Ta₆Al₇, film with its surfaces parallel to the (101̄1) planes, approximately 13 Å thick, with Ge on the outermost Al sites by DFT-PBEsol -> density of states within about 0.2 eV of the Fermi energy 0.640 states/eV per atom
PtAg₂ (space group P3̄m1, No. 164), (101̄1) slab, 9.2 Å slab by hybrid DFT (HSE06) (remark: doubtful) -> density of states within about 0.2 eV of the Fermi energy 0.287 states/eV per atom
Pd₅Au₂Zn₂ (space group C2/m, No. 12), (100) slab, 11.2 Å slab by hybrid DFT (HSE06) -> density of states within about 0.2 eV of the Fermi energy 0.277 states/eV per atom
ZrFeRhGa (space group F4̄3m, No. 216), (110) slab, 6.5 Å slab by DFT-PBEsol (remark: doubtful) -> density of states within about 0.2 eV of the Fermi energy 0.991 states/eV per atom, spin polarization near EF -33.28 %, maximum local spin moment 1.847 μ_B